Computed values

Formula	Case	Method	Remark	Thermochemical threshold energy at 0 K [eV]
gas-phase dissociative ionization e⁻ + HiPr-fmd → CH3CHNCHNHCH(CH3)2 + CH3⁺ + 2 e⁻	parent molecule: N,N'-diisopropylformamidine	r2SCAN-D4//ωB97X-D3(BJ)	-	12.97
the gas-phase dissociative electron attachment e⁻ + SiMe2(SH) → SiMe(SH)⁻ + CH3	-	CCSD(T)//ωB97X-D3(BJ)	not checked against measurements	1.61
gas-phase electron-impact dissociative ionization TaO(NH₂) + e⁻ → O⁺ + Ta(NH₂) + 2e⁻	-	B2GP-PLYP-D3(BJ)//ωB97X-D3(BJ)	not checked against measurements; spin-contaminated	21.79
gas-phase dissociative ionization e⁻ + SiHMe2Cl → SiHMe2⁺ + Cl + 2 e⁻	-	r2SCAN-D4//ωB97X-D3(BJ)	not checked against measurements	11.67
gas-phase dissociative electron attachment e⁻ + IrCp(PMe3) → Ir(PMe3) + Cp⁻	-	PBE0-D3(BJ)//ωB97X-D3(BJ)	not checked against measurements	1.45
the gas-phase dissociative ionization e⁻ + TaCl4(acac) → TaCl4⁺ + acac + 2 e⁻	acac: acetylacetonato	ωB97M-V//ωB97X-D3(BJ)	not checked against measurements	11.50
Li⁺ + I + 2e⁻ channel of gas-phase LiI electron ionization	-	CCSD(T)//ωB97X-D3(BJ)	not checked against measurements	8.87
gas-phase dissociative electron attachment e⁻ + nPrCHO → CH2CH2CHO⁻ + CH3	parent molecule: butanal	ωB97M-V//ωB97X-D3(BJ)	not checked against measurements	3.17
reaction SnH₃(OH)(g) + e⁻ → SnH₃⁻(g) + OH(g)	-	PBE0-D3(BJ)//ωB97X-D3(BJ)	not checked against measurements	1.87
the gas-phase dissociative ionization e⁻ + Mg(SiH3)Cl → Mg(SiH3) + Cl⁺ + 2 e⁻	-	ωB97M-V//ωB97X-D3(BJ)	not checked against measurements	17.89
gas-phase dissociative electron attachment e⁻ + HfCpF → HfCp + F⁻	-	r2SCAN-D4//ωB97X-D3(BJ)	not checked against measurements	3.74
reaction RhH(CO)(g) + e⁻ → RhH⁻(g) + CO(g)	-	ωB97M-V//ωB97X-D3(BJ)	not checked against measurements	1.02
the gas-phase dissociative electron attachment e⁻ + GeF4(NH3) → GeF3(NH3) + F⁻	-	PBE0-D3(BJ)//ωB97X-D3(BJ)	not checked against measurements	1.94
electron-impact ion-pair formation from gas-phase Cu(OAc)₂ yielding Cu(OAc)⁺ and OAc⁻	-	r2SCAN-D4//ωB97X-D3(BJ)	not checked against measurements	8.99
F⁻ production by DEA to gas-phase CrO₂F₂ with CrO₂F as the neutral fragment	-	CCSD(T)//ωB97X-D3(BJ)	not checked against measurements; some of this molecule's thresholds have a large triples correction; spin-contaminated	1.41
dissociative ionization of gas-phase GeH₃I by electron impact to give GeH₃⁺ + I + 2e⁻	-	ωB97M-V//ωB97X-D3(BJ)	not checked against measurements	10.64